Computed values

We ran r2SCAN+rVV10 on the ligand transfer F* + SiHCl(CH3)2 → H* + SiFCl(CH3)2, which hands H to a top Al atom (originally bonded to 6 F) on α-AlF3(01-12) at its sixfold site (1.92 nm² cell) and found that its H-Al separation at the saddle point (bond formed in the reaction) is 1.67 angstrom, its Si-F separation at the saddle point (bond formed in the reaction) is 1.98 angstrom, its r(Si-H) at the TS, bond broken is 1.71 angstrom, its r(F-Al) at the TS, bond broken is 3.23 angstrom and its lower bound on the imaginary frequency of the first-order saddle point is 64 1/cm.